Simulation summary

Task: estimate the GGA-PBEsol result for Be3CdSSe3 (space group #160).
Answer: incompressibility 74 GPa

Task: estimate the MACE-MPA-0 (machine-learned potential) result for Al4Co2MoTi (space group #25).
Answer: incompressibility 149 GPa